Calculations on orthorhombic Ba2GeSe4 in Ama2, no. 40 with HSE06 yield a calculated band-gap energy of 2.7 eV.
With r2SCAN, we obtain for orthorhombic HfTi2C3 in Immm, no. 71 a minimum titanium–carbon bond distance d_min of 2.17 Å and a minimum hafnium–carbon bond distance d_min of 2.23 Å.
With r2SCAN, we obtain for rhombohedral BiNb3(PO4)6 in R3, no. 146 a bismuth electric field gradient (V_zz) of 1.83 ×10²¹ V/m², a quadrupole asymmetry parameter for bismuth of 0.00, an absolute value of the nuclear quadrupole coupling constant of bismuth of 18.6 MHz and a highest Bi NQR frequency of 3.11 MHz.
Calculations on cubic Ba6HfO8 in Fm-3m, no. 225 with r2SCAN yield a mean Bader atomic volume of barium of 25.5 Å^3, a mean Bader atomic volume of hafnium of 10.5 Å^3 and a mean Bader atomic volume of oxygen of 17.3 Å^3.
Calculations on RbClF4 in C2/c with r2SCAN yield a minimum chlorine–fluorine bond distance d_min of 1.81 Å and a minimum rubidium–fluorine bond distance d_min of 2.91 Å.
With r2SCAN, we obtain for hexagonal Zr4SnSbN2 in P-6m2, no. 187 a mean Bader atomic volume of zirconium of 14.2 Å^3, a mean Bader atomic volume of tin of 28.8 Å^3, a mean Bader atomic volume of antimony of 27.5 Å^3 and a mean Bader atomic volume of nitrogen of 13.1 Å^3.
With r2SCAN+U+rVV10, we obtain for monoclinic NaVCl4 in C2/c, no. 15 a stiffness coefficient c46 of -9.3 GPa.
Calculations on LaMnSi in P4/nmm with r2SCAN yield a stiffness coefficient c11 of 139 GPa, a stiffness coefficient c12 of 27.2 GPa, a stiffness coefficient c13 of 41.2 GPa, a stiffness coefficient c33 of 71.3 GPa, a stiffness coefficient c44 of 40.5 GPa and a stiffness coefficient c66 of 54.7 GPa.